Calculated properties

Ni2Cu3Al3 (space group P-62m) | revTPSS | energy of formation: -0.34 eV/atom